Compound & Symmetry & Method & Result \\
\hline
Ce$_2$Pd$_2$In & P4/mbm, tetragonal & DFT (r2SCAN) & electrons per atom (filled shells, Ce 5d) 2.2; band centre from the Fermi level (filled shells, Ce 5d) -2.35 eV; electrons per atom (filled shells, Ce 4f) 1.1; band centre from the Fermi level (filled shells, Ce 4f) -0.35 eV; electrons per atom (filled shells, Pd 4d) 9.2; band centre from the Fermi level (filled shells, Pd 4d) -3.50 eV \\
La$_3$Ni$_2$Sn$_7$ & Cmmm, orthorhombic & DFT (r2SCAN) & mean Bader basin volume (La) 23.7 Å³; mean Bader basin volume (Ni) 16.8 Å³; mean Bader basin volume (Sn) 27.8 Å³ \\
AgSb2TeSe3 & R-3m & r2SCAN+rVV10 & plasma frequency 1.85 eV; rms Fermi velocity 2.90 ×10⁵ m/s; resistivity times mean free path 48.6 ×10⁻¹⁶ Ω m²; lowest plasma frequency 1.83 eV; highest plasma frequency 1.86 eV; resistivity times mean free path along best axis 45.1 ×10⁻¹⁶ Ω m² \\
perovskite CaPdH3 & Pm-3m & DFT (r2SCAN) & interband ε2 (3 eV) 3.9; interband ε2 (5 eV) 5.2 \\
Nb$_4$Cr$_3$Ru & Pmmm, orthorhombic & DFT (r2SCAN) & magnetisation 0.15 T; spin polarisation at Fermi level -47 % \\
Pr(ClO3)3·2H2O & P212121 & r2SCAN+rVV10 & electron mass (along a) 5.4 m_e; electron mass (along b) 8.2 m_e; electron mass (along c) 21 m_e \\
La$_2$Ag$_4$InAl$_3$ & P$\bar{4}$m2, tetragonal & DFT (r2SCAN) & colour CIELAB (L*) 78; colour CIELAB (a*) -3; colour CIELAB (b*) 8; colour CIELAB (C*) 9 \\
YMgIn$_2$ & P4/mmm, tetragonal & DFT (r2SCAN) & absorption of a small sphere in water (400 to 700 nm) 14 μm²/μm³; absorption of a small sphere in water (700 to 1350 nm) 4.4 μm²/μm³ \\